DFT results

SCAN run on SnGe2Se2Te (space group Cmc21) finished: electron band mass = 0.22 m₀
r2SCAN+D3(BJ) run on AgInP2Se6 (space group P-31c), 2D form, 1-layer slab finished: electron band mass = 0.25 m₀
PBEsol run on Mg2Cd4Se2S3Te (space group Cm) finished: electron band mass = 0.12 m₀
PBEsol run on SrCaSi (space group F-43m) finished: electron band mass = 0.46 m₀
LDA run on LaY2Sc3O9 (space group Cm) finished: electron band mass = 1.00 m₀
rVV10 run on In2Al5GaTe2Se2S4 (space group Cm) finished: electron band mass = 0.18 m₀
LDA run on SnZnSe2 (space group P63mc) finished: electron band mass = 0.37 m₀
r2SCAN run on ScIn3S6 (space group P21/m) finished: electron band mass = 1.25 m₀
r2SCAN run on TlHBr2 (space group I4/mcm) finished: electron band mass = 0.31 m₀
r2SCAN run on KNaTeBr6 (space group P312) (remark: doubtful) finished: electron band mass = 1.52 m₀
PBEsol run on Cs2KNa3I6 (space group Cm) finished: electron band mass = 0.30 m₀
r2SCAN run on Mg7HgS2Te6 (space group Pm) finished: electron band mass = 0.20 m₀
LDA run on Sb4Se5S, sheet finished: electron band mass = 0.14 m₀
mBEEF run on Ba3La3YO9 (space group R3) finished: electron band mass = 0.73 m₀
r2SCAN+D3(BJ) run on Ga2TeSe (space group P63mc), 2D form, 1-layer slab finished: electron band mass = 0.17 m₀
rSCAN run on Lu2Ge2O7 (space group C2/m) finished: electron band mass = 0.41 m₀
PBEsol run on Sn2Ge3SeTe4 (space group R3m) finished: electron band mass = 0.22 m₀
rVV10 run on In4Se3S (space group Pm), sheet, 2 layers finished: electron band mass = 0.15 m₀
mBEEF run on RbCrSe2 (space group P-3m1) finished: electron band mass = 0.52 m₀
HISS run on LiCrBr4 (space group P2/m), sheet, 3 layers finished: electron band mass = 0.94 m₀
rVV10 run on In2TeS (space group R3m), 2D form, 1-layer slab finished: electron band mass = 0.19 m₀
HSE12 run on BaSr2CaO4 (space group P4/mmm) finished: electron band mass = 0.51 m₀
PBEsol+D3 run on InAl4N5 (space group I-4) finished: electron band mass = 0.27 m₀
r2SCAN run on GaAl3As2Sb2 (space group Pm) finished: electron band mass = 0.18 m₀
HSE06 run on RuTlF6 (space group R-3m) finished: electron band mass = 2.32 m₀
HISS run on CdZn3Se2Te2 (space group Cm) finished: electron band mass = 0.15 m₀
r2SCAN+D3(BJ) run on PdP2S6 (space group C2), sheet, 3 layers finished: electron band mass = 0.59 m₀
PBEsol run on Mn3Al3Si2Ge (space group Fmm2) (remark: doubtful) finished: electron band mass = 0.99 m₀
r2SCAN run on KNaPH (space group P3m1) finished: electron band mass = 0.31 m₀
PBEsol run on Cd6S5Se (space group Cm) finished: electron band mass = 0.11 m₀
PBEsol run on Hf3TiNi4Si4 (space group P-43m) finished: electron band mass = 0.65 m₀
r2SCAN run on SrAlInGe2O8 (space group P3) finished: electron band mass = 0.44 m₀